[DFT-LDA] Ni2PtMo (No. 25) (remark: doubtful: it includes the strain energy of another functional's geometry): energy per atom referenced to the I-4m2 structure = 61.79 meV per atom
[rigid-ion Morse (force field)] SnZrO4 (No. 65): energy per atom referenced to the I-4m2 structure = -111.0 meV per atom
[DFT-LDA] AlNbO4 (Cmmm) (remark: doubtful: it includes the strain energy of another functional's geometry): energy per atom referenced to the I-4m2 structure = -21.16 meV per atom